First-principles data

## annealed Ga-doped Ge (Ga content 10^20.47 cm⁻³, growth temperature 900 °C, hydrogen pressure during growth 10^0 bar, annealing temperature 725 °C)
HSE (25% exact exchange in Si, 33% in Ge) defect energies in mass action results
remark: in holes, at the solubility limit
log10 of the doping limit per cm³: 20.72

## 4H-SiC, doped with 10^17.9 cm⁻³ Al, grown at 1900 °C with anion share 1 and 10^−1 bar of hydrogen
VASP (PBEsol with hybrid band edges) results
remark: hydrogen from H2 or its compound with the anion, whichever gives it the lower chemical potential; in holes, at the solubility limit
log10 of the doping limit per cm³: 17.52